the gas-phase reaction Zr(NMe2)3(NEtMe) → Zr(NHMe)(NMe2)3 + C2H4
functional: PBE0-D3(BJ)
remark: not checked against measurements
ΔH_rxn at 298 K: 101.2 kJ mol⁻¹
reaction entropy change at 298 K, 1 bar: 177 J/(mol K)

gas-phase reaction SiH3Br → SiH2 + HBr
functional: r²SCAN+rVV10//PBE0-D3(BJ)
remark: not checked against measurements
Δ_rH(298 K): 332.2 kJ mol⁻¹

gas-phase protolysis MoH2Cp2 + HCl → MoHCp2Cl + H2
functional: r²SCAN-D4//ωB97X-D3(BJ)
remark: the same calculation in ωB97M-V missed its lab check on transition metals' reaction enthalpies
Δ_rH(298 K): -55.1 kJ mol⁻¹

gas-phase reaction EtCpH → EtCp + H, EtCpH: 1-ethylcyclopentadiene
functional: PBE0-D3(BJ)
remark: not checked against measurements
Δ_rH(298 K): 323.5 kJ mol⁻¹
ΔS at 298 K and 1 bar: 121 J/(mol K)

the gas-phase reaction SiCl3N(CH3)2 → CH3NCH2 + SiHCl3
functional: rev-vdW-DF2//PBE0-D3(BJ)
remark: not checked against measurements
Δ_rH(298 K): 154.5 kJ mol⁻¹

gas-phase silylation Ru(acac)2(CO)2 + SiH4 → Ru(SiH3)(acac)(CO)2 + Hacac, Hacac: acetylacetone (enol), acac: acetylacetonate
functional: PW6B95-D3(BJ)//ωB97X-D3(BJ)
remark: not checked against measurements
Δ_rH(298 K): 5.0 kJ mol⁻¹

the gas-phase reaction HF + Si(OCH3)(OSiH3)3 → CH3OH + SiF(OSiH3)3, second reactant: a molecular model of a methoxy group; surface modeled: silica
functional: ωB97M-V//ωB97X-D3(BJ)
remark: not checked against measurements
Δ_rH(298 K): -33.2 kJ mol⁻¹
molar Gibbs energy change on reaction at 100 °C and a pressure of 1 bar: -36.5 kJ mol⁻¹
molar Gibbs energy change on reaction at 200 °C and a pressure of 1 bar: -38.1 kJ mol⁻¹
molar Gibbs energy change on reaction at 300 °C and a pressure of 1 bar: -39.6 kJ mol⁻¹
molar Gibbs energy change on reaction at 400 °C and a pressure of 1 bar: -41.2 kJ mol⁻¹

the gas-phase abstraction Co(tmeda)Cl2 + H → Co(CH3N(CH2)CH2CH2N(CH3)CH3)Cl2 + H2, tmeda: tetramethylethylenediamine
functional: PW6B95-D3(BJ)//ωB97X-D3(BJ)
remark: the same calculation in ωB97M-V missed its lab check on transition metals' reaction enthalpies; spin-contaminated
Δ_rH(298 K): -82.1 kJ mol⁻¹